Calculated properties

With r2SCAN, we obtain for MgPd6In (I4mm) a mean interband ε″ (800–2500 nm) of 48.
Calculations on orthorhombic HfPTe (#71) with r2SCAN (remark: metallic, and in good metals electrons carry most of the heat) yield a ratio of bulk modulus to shear modulus of 1.52, a P-wave velocity V_P of 4.25 km/s, a shear sound velocity of 2.52 km/s, an average sound velocity of 2.79 km/s, a T_D of 294 K and a theoretical minimum κ_L of 0.65 W/m-K.
Calculations on trigonal zinc sulfide (ZnS) (#156) with r2SCAN yield a density of states effective mass for electrons of 0.20 m0, a conduction band effective density of states N_c at 300 K of 2.3e+18 per cm³, an energy difference between the first and second conduction bands of 0.01 eV, a hole effective mass m_p* of 1.3 m0, a density of states effective mass of holes of 1.9 m0 and a VB effective density of states at 300 K of 6.3e+19 per cm³. Experiment gives ZnS (phase not stated) a hole mass of 0.58 m_e (300 K, zincblende and wurtzite not distinguished).
With r2SCAN, we obtain for orthorhombic Pt4Sc5Si6 (#71) an average net Bader charge per Sc atom of 1.59 e, an average net Bader charge per Pt atom of -1.70 e and an average net Bader charge per Si atom of -0.19 e.
Calculations on monoclinic Ag5Cu (#12) with r2SCAN yield an unscreened Drude ħω_p of 8.75 eV, a smallest principal Drude plasma energy ħω_p of 8.70 eV, a LSPR quality factor −ε′/ε″ (λ = 633 nm) of 11, a solar absorptance at zero transmittance of 11 %, a visible light transmission (VLT) through a 10 nm film of 58 % and a spectral width of the hyperbolic regime of 0.00 eV.
With r2SCAN+U, we obtain for perovskite iron(II) titanate an energy offset ΔE to the next same-spin valence band of 0.00 eV.
With r2SCAN+rVV10, we obtain for hexagonal potassium arsenide (K3As) (#194) an average net Bader charge per K atom of 0.69 e and an average net Bader charge per As atom of -2.08 e.
With r2SCAN, we obtain for orthorhombic Zn5Ir6Hf (#65) an electronic density of states at the Fermi level N(E_F) of 0.36 per eV per atom.